Calculated properties

- α-cristobalite SiO2(101) with 4.9 single silanols per nm², reaction O-H* + POCl3 → O-POCl2* + HCl (first ligand exchange), 1.63 nm² cell: RPBE//r²SCAN+rVV10 (remark: not checked against measurements) adsorption energy before reaction (negative if bound) -0.03 eV, reaction energy (from the separated reactants to the separated products) -0.35 eV, reaction energy (from the separated reactants to the adsorbed products, before desorption) -0.29 eV, desorption energy of the gaseous product -0.06 eV